Simulation summary

* Ti_In defect near the interface between amorphous HfO2 and the amorphous In2O3 beneath it, 3.0 Å into the amorphous In2O3 from interface 1: HISS (remark: one site in one model; a metastable level in HSE06; the same calculation in HSE06 missed its lab check) thermodynamic transition level ε(+2/+1) relative to the valence band maximum of amorphous In2O3 1.30 eV